First-principles data

* SiO2 on Si(001) under 1.5% biaxial tension, Si atom (bonded to 1 H at 1.47 Å, 2 O at 1.62 to 1.75 Å and 1 Si at 2.32 Å; bonded to the added H; 0.2 Å into the Si from the interface) at interstitial H (charge +1; 0.4 Å into the amorphous SiO2 from the interface) in a stack: HSE06 ΔSCF (remark: atoms' shifts narrowly missed their lab check; one small model of the interface; includes a wider rearrangement of the stack; the frozen core made Si's shifts 12% too large in test molecules) core-level Si 2p binding-energy shift (relative to the same atom without the defect) 0.61 eV
* a 2-atom Al cluster on Si(111), with one CH3 on each top Si atom, unreacted with the surface: r2SCAN+rVV10 (remark: this method missed its lab check) energy of the heaped or upright form less the flat-lying form 0.15 eV